Calculated properties

Within DFT-r2SCAN, As substituting for S (site 5 of 8) in Ti2WMoS8 (P3m1) (1 in 24) is found to have a near-Fermi-level density of states (DOS, window half-width ≈ 0.4 eV) of 0.295 states/eV per atom.

Sn incorporated on the Sb sublattice in A15 Ta3Sb (1/8 substitution) was studied in DFT-r2SCAN, where its near-Fermi-level density of states (DOS, window half-width ≈ 0.4 eV) equals 0.450 states/eV per atom.

rhombohedral ordered PdTe1.75S0.25 (R3, no. 146) was studied in DFT-PBE, where its near-Fermi-level density of states (DOS, window half-width ≈ 0.4 eV) equals 0.580 states/eV per atom.

Within DFT-PBEsol, a neutral Hf-on-Al antisite (site 1 of 4) in rhombohedral Al4HfZrC5 (R3m, no. 160) (calculated in a cell of 33 atoms) is found to have a near-Fermi-level density of states (DOS, window half-width ≈ 0.4 eV) of 0.139 states/eV per atom.

Within DFT-PBEsol, a neutral Hf vacancy (site 1 of 3) in Hf3P2 (Pnma) (40-atom cell) is found to have a near-Fermi-level density of states (DOS, window half-width ≈ 0.4 eV) of 0.472 states/eV per atom.

A neutral H vacancy defect in monoclinic Cu2H (C2/m, no. 12) (calculated in a cell of 36 atoms) was studied in DFT-PBE, where its near-Fermi-level density of states (DOS, window half-width ≈ 0.4 eV) equals 0.191 states/eV per atom.

Within DFT-PBEsol, a neutral Pd vacancy defect in rhombohedral PdZnAl4 (R-3m, no. 166) (calculated in a cell of 24 atoms) is found to have a near-Fermi-level density of states (DOS, window half-width ≈ 0.4 eV) of 0.333 states/eV per atom.

Within DFT-PBEsol, tetragonal ordered Al0.75In0.25 (I4/mmm, no. 139) is found to have a near-Fermi-level density of states (DOS, window half-width ≈ 0.4 eV) of 0.407 states/eV per atom.

P incorporated on the Se sublattice in a sheet of NbSSe (dopant: P, 14.3%) was studied in DFT-PBEsol, where its near-Fermi-level density of states (DOS, window half-width ≈ 0.4 eV) equals 0.658 states/eV per atom.

Cl incorporated on the Te sublattice (next to 3 Sc) in rhombohedral ScSbSeTe2 (R3m, no. 160) (dopant: Cl, 25%) was studied in DFT (LDA), where its near-Fermi-level density of states (DOS, window half-width ≈ 0.4 eV) equals 0.447 states/eV per atom.

cubic Ti6Ni16Ge7 (Fm-3m, no. 225) was studied in DFT-PBE, where its near-Fermi-level density of states (DOS, window half-width ≈ 0.4 eV) equals 0.714 states/eV per atom.

Within DFT (LDA), cubic ScRh3B (Pm-3m, no. 221) is found to have a near-Fermi-level density of states (DOS, window half-width ≈ 0.4 eV) of 0.545 states/eV per atom.

Within DFT-PBE, a neutral La-on-Y antisite (next to 12 Al, 2 La and 2 Y) in tetragonal LaY3Al8 (P-4m2, no. 115) (calculated in a cell of 24 atoms) is found to have a near-Fermi-level density of states (DOS, window half-width ≈ 0.4 eV) of 0.524 states/eV per atom.

A neutral Si-on-W antisite in tetragonal WSi2 (I4/mmm) (under -3.6% of biaxial strain in the (001) plane, 27-atom cell) was studied in revTPSS, where its near-Fermi-level density of states (DOS, window half-width ≈ 0.4 eV) equals 0.241 states/eV per atom.

Within DFT-PBE, tetragonal Co3NiSi8 (I4/mmm, no. 139) is found to have a near-Fermi-level density of states (DOS, window half-width ≈ 0.4 eV) of 0.255 states/eV per atom.

Within r2SCAN+D3(BJ)-ATM, Cl incorporated on the N sublattice (site 2 of 4) in hexagonal W6MoN7 (P-6m2, no. 187) (dopant: Cl, 14.3%) is found to have a near-Fermi-level density of states (DOS, window half-width ≈ 0.4 eV) of 0.466 states/eV per atom.